Simulation summary

Fe₃Ni (space group P2/m, No. 10), Co-on-Fe substitution (8-fold site), Co doping level: 8.33% by GGA-PBEsol → DOS within ~0.4 eV of EF 1.015 states/eV per atom, spin polarisation near the Fermi level -34.18 %, total magnetic moment per cell 32.1 μ_B, largest atomic spin magnetic moment 2.551 μ_B
Bi₂Pd (space group Fm-3m, No. 225), Sb-on-Bi substitution, 1-in-16 replacement by r2SCAN+SOC → DOS within ~0.4 eV of EF 0.388 states/eV per atom